{"compound": "Na4CoO4 (sodium cobalt oxide)", "space_group": "P-1", "system": "point defect N_{O} (site 4 of 4), site fraction 1/16", "method": "HSE06", "remark": "not the ground state", "calculated energy of the lowest unoccupied state relative to the highest occupied state [eV]": 2.387, "largest single-site spin moment (m_max) [μB]": 3.192}
{"compound": "Ca2Ir3NiGe4 (calcium iridium nickel germanide)", "space_group": "C222", "method": "rMS-RPBEl", "N(E) within ~0.4 eV of EF [states/eV per atom]": 0.535}
{"compound": "Ba2Pt intermetallic", "system": "thin film exposing the (11-20) face, thickness ≈ 9 Å, Co substituted for the outermost Pt", "method": "vdW-DF3-opt2", "vacuum work function [eV]": 2.41}
{"compound": "NbCo4Cu intermetallic", "space_group": "F-43m", "system": "neutral point defect V_{Cu}, 24-atom supercell", "method": "r2SCAN+rVV10", "remark": "doubtful", "net spin magnetic moment per cell [μB]": 21.62}
{"compound": "CoCrP2 (cobalt chromium phosphide)", "space_group": "Pmc21", "system": "(110) surface plane, 8.2-Å-thick slab", "method": "r2SCAN+rVV10", "calculated E_gap [eV]": 0.00}
{"compound": "CaWO4 (calcium tungsten oxide)", "space_group": "P2/c", "method": "DD-RSH-CAM", "calculated maximum bandgap in the neighbourhood of the Fermi energy [eV]": 6.489, "calculated energy of the lowest unoccupied state relative to the highest occupied state [eV]": 6.489}
{"compound": "Fe3As (iron arsenide)", "space_group": "Pm-3m", "method": "HSE06", "calculated E_gap [eV]": 0.00}
{"compound": "NiO2 (nickel oxide)", "space_group": "R-3m", "system": "2D form, 3L", "method": "LDA", "VBM depth below vacuum [eV]": 8.20}
{"compound": "Rh2InSn", "space_group": "I4/mmm", "method": "WC", "single-crystal elastic constant C13 [GPa]": 146.5, "single-crystal elastic constant C33 [GPa]": 196.7, "single-crystal elastic constant C44 [GPa]": 53.11, "ν_VRH": 0.378, "isotropic aggregate VP [km s⁻¹]": 4.489, "transverse acoustic velocity vT in polycrystalline form [km s⁻¹]": 1.991}
{"compound": "Ti3VC2P2", "space_group": "P3m1", "system": "neutral point defect Vac_{C} (next to 6 Ti), 32-atom supercell", "method": "HSE06", "N(E) within ~0.4 eV of EF [states/eV per atom]": 0.310}
{"compound": "Ba2CaAu", "space_group": "P4/mmm", "method": "optB88-vdW", "N(E) within ~0.4 eV of EF [states/eV per atom]": 1.012}
{"compound": "orthorhombic perovskite BiInO3(100) slab", "space_group": "Pna21", "system": "11.9-Å-thick slab", "method": "HSEsol", "calculated minimum vertical band gap [eV]": 3.623}
{"compound": "Ag3Al5", "space_group": "P4mm", "system": "neutral Al-on-Ag antisite (site 2 of 3), 32-atom cell, Al-rich", "method": "HSE06", "remark": "doubtful: it includes the strain energy of another functional's geometry", "E_form [eV]": 0.22}
{"compound": "Ta3WS6Se2", "space_group": "Imm2", "system": "point defect Sb_{Se}, site fraction 1/4", "method": "HSE06+D3(BJ)", "N(E) within ~0.4 eV of EF [states/eV per atom]": 0.330}
{"compound": "LaAgF4 (lanthanum silver fluoride)", "space_group": "P4/mmm", "method": "PBEsol", "remark": "doubtful", "hole effective mass mh* harmonically averaged over directions [m_e]": 6.562}
{"compound": "Nb4N5", "space_group": "I4/m", "method": "PBEsol+DMFT", "largest screened d-shell local moment in the paramagnetic phase [μB]": 0.031, "max. d-shell μ_inst [μB]": 1.552, "mass enhancement factor": 1.070}
{"compound": "GaAlB2P4", "space_group": "Cm", "system": "neutral point defect V_{P} (site 3 of 4), 32-atom supercell", "method": "HSE06", "calculated maximum bandgap in the neighbourhood of the Fermi energy [eV]": 0.376, "calculated energy of the lowest unoccupied state relative to the highest occupied state [eV]": 0.000}
{"compound": "MgRh3Zn2O8 (magnesium rhodium zinc oxide)", "space_group": "R-3m", "system": "neutral point defect V_{Rh}, relative to the pure elements, supercell of 28 atoms", "method": "r2SCAN", "E_form [eV]": 4.08}
{"compound": "Bi2SbAu3F18", "space_group": "Immm", "method": "PBEsol", "crystallographic density Dx [g/cm3]": 4.955, "avg. NN distance rNN [angstrom]": 2.008, "length of lattice vector a [angstrom]": 6.137, "b-axis length [angstrom]": 8.647, "lattice constant c [angstrom]": 18.60, "average distance from Sb to its 6 nearest neighbors [angstrom]": 1.914}
{"compound": "Ba2In3Ga4Sn intermetallic", "space_group": "P-4m2", "system": "neutral point defect Ga_{i}, 30-atom supercell", "method": "HISS", "N(E) within ~0.4 eV of EF [states/eV per atom]": 0.241}
{"compound": "TaNbPd4", "space_group": "Cmmm", "method": "MS-B86bl", "remark": "doubtful: it includes the strain energy of another functional's geometry", "energy relative to the composition-weighted average of TaPd2 and NbPd2 in their I4/mmm forms [meV/atom]": -0.543}
{"compound": "Zr3O (zirconium oxide)", "space_group": "P6322", "system": "point defect Bi_{Zr}, site fraction 1/18", "method": "MACE-MPA-0 (machine-learned potential)", "energy of substitution [eV]": 0.85}
{"compound": "hexagonal Mg3BN3", "system": "point defect W_{Mg} (3-fold site), site fraction 1/24", "method": "r2SCAN", "energy of substitution [eV]": 4.89}
{"compound": "PdAu2Sn3 intermetallic", "space_group": "R-3c", "system": "point defect Ni_{Pd}, site fraction 1/4", "method": "WC", "N(E) within ~0.4 eV of EF [states/eV per atom]": 0.390}
{"compound": "MgLaZnIn intermetallic", "space_group": "F-43m", "system": "(110) surface plane, 7.7-Å-thick slab", "method": "r2SCAN+SOC", "remark": "doubtful: it includes the strain energy of another functional's geometry", "specific surface energy [J/m2]": 0.81}
{"compound": "Ba3Ag2Zn4 intermetallic", "space_group": "C2/m", "method": "PBEsol", "N(E) within ~0.2 eV of EF [states/eV per atom]": 0.615}
{"compound": "NbSe2Cl2", "space_group": "P-1", "system": "2D form, 2L", "method": "r2SCAN+D3(BJ)-ATM", "cleaving energy [J/m2]": 0.22}
{"compound": "BaSrIn4O8 (barium strontium indium oxide)", "space_group": "Pm", "method": "PBEsol", "absorption edge at α = 10 μm⁻¹ [eV]": 3.362, "spectral reflectance at 589 nm [%]": 14.20, "index of refraction at 589 nm": 2.210, "extinction coefficient at 589 nm": 0.000, "index of refraction at 193 nm": 2.288, "extinction coefficient at 193 nm": 0.823}
{"compound": "NbPt5Pd2 intermetallic", "space_group": "I4/mmm", "system": "neutral point defect V_{Pt} (next to 4 Nb and 8 Pt), relative to the pure elements, supercell of 32 atoms", "method": "OFR2", "remark": "doubtful: it includes the strain energy of another functional's geometry", "E_form [eV]": 1.33}
{"compound": "SiTe2", "space_group": "P41212", "method": "r2SCAN", "remark": "doubtful: two programs disagree under PBEsol", "mean atomic volume [A^3/atom]": 34.2}
{"compound": "YNi4Sb2", "space_group": "P42/mnm", "method": "optPBE-vdW", "remark": "doubtful: it includes the strain energy of another functional's geometry", "enthalpy of formation [eV atom⁻¹]": -0.39}
{"compound": "Rh7Al3 intermetallic", "space_group": "C2/m", "system": "(100) surface plane, 12.8-Å-thick slab", "method": "r2SCAN", "avg. NN distance rNN [angstrom]": 2.506, "height difference between the highest and lowest nuclei in the film [angstrom]": 11.24, "minimum interatomic distance [angstrom]": 2.466}